Calculated properties

complex of yttrium and an adjacent fourfold-coordinated vacancy in HfO2 with Δμ(O) set to −2 eV by VASP (PBEsol, Makov-Payne) => depth of the first electron 1.66 eV, relaxation energy of the first electron 1.04 eV, optical depth of the first electron 2.70 eV
complex of a 4-fold coordinated vacancy with neighboring Zr and Sc atoms in Y2O3 for Δμ(O) = −4 eV by HSE06 => depth of the first electron 2.76 eV, relaxation energy of the first electron 0.994 eV, correlation energy U 0.868 eV, binding energy -0.145 eV
vacant triply coordinated oxygen site next to one Nb and one Sr atom in ZrO2 with Δμ(O) set to −1 eV by HSE06 => depth of the first electron 1.97 eV, relaxation energy of the first electron 0.981 eV, correlation energy U 0.630 eV, binding energy 1.84 eV